Computed values

compound	case	functional	remark	result
bare Ir(111)	N atom (in C2H6NSi; bonded to 2 C and Si) of reacted SiH3(NMe2) (split into C2H6NSi (on Ir) and 3 × H (on Ir)), coverage 0.98 per nm²	PBEsol ΔSCF on r2SCAN+rVV10 geometries	its lab check passed, but had no case like this; other products may be lower	N 1s core-level binding energy relative to EF (calibrated against one experimental peak) 398.74 eV
slab model of the orthorhombic Pca21 ZrO2 (111) surface (free-standing, 5 cation layers)	polar axis c, with 1 × (Cl⁻ added on the positive face and H⁺ added on the negative face) per 46 Å² cell	r2SCAN+rVV10	not checked against measurements	layer-resolved ECoN, cation layer 1 from the positive (P+) polar surface 6.0; layer-resolved ECoN, cation layer 2 from the positive (P+) polar surface 6.7; layer-resolved ECoN, cation layer 3 from the positive (P+) polar surface 6.8; layer-resolved ECoN, cation layer 4 from the positive (P+) polar surface 6.7; layer-resolved ECoN, cation layer 5 from the positive (P+) polar surface 5.8
gas-phase dissociation RhCp(NMe3)⁺ → Rh(NMe3) + Cp⁺	-	ωB97M-V//ωB97X-D3(BJ)	not checked against measurements	dissociation energy D_0 6.17 eV
amorphous HfO2 surface at a coverage of 6.7 OH per nm²	O atom (bonded to C) of intact adsorbed CO, coverage 0.84 per nm²	r2SCAN on r2SCAN+rVV10 geometries	one small patch, and a learned potential made the glass	atoms-in-molecules (AIM) charge on O in the ground state -1.15 e
ruthenium at the Σ7 (321)[-111] symmetric tilt grain boundary in body-centered cubic molybdenum	one solute atom per 0.93 nm²	RPBE	only its sign in r2SCAN was checked against measurements	Rice-Wang ΔW_sep per solute, most favorable free-surface site on either side of the fracture (< 0 embrittling) 0.04 eV
gaseous NiS	name: nickel monosulfide	CCSD(T)//ωB97X-D3(BJ)	not checked against measurements	VIE 8.65 eV; ionization energy (adiabatic) 8.69 eV
a-InZnO (In:Zn = 1:1)	In atom (bonded to 5 O; 3.62 Å from the defect) at an O vacancy holding one H (charge +1; as H on metal; the missing O was bonded to 1 In and 3 Zn; nearest metals Zn at 1.9 Å, Zn at 2.0 Å, Zn at 2.2 Å, In at 2.4 Å and Zn at 3.0 Å)	r²SCAN	not checked against measurements; a learned potential made the glass; without the cell's charged background, about 0.2 eV higher per unit of positive charge; with the core hole its sign may differ	initial-state indium 1s core-electron binding energy minus its mean value in the film without defects -0.06 eV; initial-state chemical shift of the In 1s XPS binding energy from the same atom's defect-free value 0.28 eV
a-HfO2/a-In3GaZn2O8 stack	O atom (bonded to 4 Hf at 2.09 to 2.51 Å; 1.9 Å into the amorphous HfO2 from the interface) in a stack	r2SCAN ΔSCF on HSE06 geometries	atoms' shifts narrowly missed their lab check; one small model of the interface; includes this model's interface dipole	O 1s core-electron binding energy shift (ΔCEBE), with the a-In3GaZn2O8 interior average set to zero -0.04 eV
amorphous Al2O3 with 7.2 F per nm²	reaction F* + aniline → NHPh* + HF, 1.11 nm² cell, gas at 10 Pa	transition-state theory on ωB97M-V//r2SCAN+rVV10	r2SCAN+rVV10 missed its lab check on sticking probabilities; includes a rearrangement of the surface; one patch of a glass that a learned potential made; the slab has a lower form	log10 of the net rate per site in s⁻¹ at 150 °C, ignoring competing reactions -14.1; log10 of the net rate per site in s⁻¹ at 250 °C, ignoring competing reactions -8.8; log10 of the net rate per site in s⁻¹ at 350 °C, ignoring competing reactions -5.2; log10 of the net rate per site in s⁻¹ at 450 °C, ignoring competing reactions -3.0
amorphous In-Ga-Zn-O (In:Ga:Zn = 3:1:1)	Zn atom (bonded to 5 O at 1.90 to 2.40 Å), defect-free, quenched sample 4	LAK on r2SCAN geometries	such values missed their lab check; a learned potential made the glass	⁶⁷Zn NMR quadrupolar coupling parameter C_Q 19.6 MHz
Ni/Si-terminated NiSi(111) with one Si atom 0.3 Å below the surface replaced by Sn	axes b < a < c	r2SCAN+rVV10 on rescaled rev-vdW-DF2 geometries	the same calculation in rev-vdW-DF2 missed its lab check on pure metals	formation energy of substitutional Sn on the Si site (relative to bulk solid α-Sn and Si) -0.19 eV; ΔE_seg (this site minus the equivalent site at 4.9 Å depth) -1.49 eV
amorphous silicon oxycarbide with 9% C and no H (modelled as Si42C10O64)	reaction Si-C + NH3 → Si-NH2 + H-C of one molecule with one Si-C bond, at the bond with the lowest transition state found	rev-vdW-DF2 on r2SCAN+rVV10 geometries	barely checked against measurements; the glass is a bond-switching model; probably about 0.2 eV too low, to judge by coupled cluster on molecules	ΔE‡ relative to the molecule's lowest minimum beside the bond 1.11 eV
ionizing electron collision that splits a free SbF molecule to give F + Sb⁺ + 2e	-	r2SCAN-D4//ωB97X-D3(BJ)	not checked against measurements; an atom's spin-orbit lowering may be too small	thermochemical reaction threshold ΔE(0 K) 13.08 eV
single Ta-for-Mo substitution 0.6 Å under the terminating Si plane of Mo3Si(110)	-	RPBE on rescaled rev-vdW-DF2 geometries	the same calculation in rev-vdW-DF2 missed its lab check on pure metals	substitution energy E_sub (Ta on the Mo site, elemental solid reference states) -0.45 eV; ΔE_seg (this site minus the equivalent site at 4.1 Å depth) -0.30 eV
electron-attachment-induced fragmentation of vapor-phase HfCl(OH)2 into Hf(OH)2⁻ and neutral Cl	-	PBE0-D3(BJ)//ωB97X-D3(BJ)	not checked against measurements	thermochemical reaction threshold ΔE(0 K) 5.00 eV
one Ni atom on a freestanding ML h-BN membrane with a double-vacancy (DV) defect	-	HSE06+rVV10 on r2SCAN+rVV10 geometries	not checked against measurements; leaving the opening costs more	out-of-plane migration barrier through the layer from the landing site 0.24 eV